We ran DFT-PBEsol on CsRbSnBr6 in F-43m and found that its v$_{t}$ (polycrystal) is 1.214 km s⁻¹ and its Debye temperature Θ$_{D}$ from the average sound velocity is 123.9 K. We ran DFT-PBEsol on Sn$_{2}$Sr$_{4}$Sb$_{3}$P in Cm and found that its ΔE$_{mix}$ vs. Cmc21 Sr$_{2}$SnSb$_{2}$ and Cmc21 Sr$_{2}$SnP$_{2}$ is 25.60 meV per atom.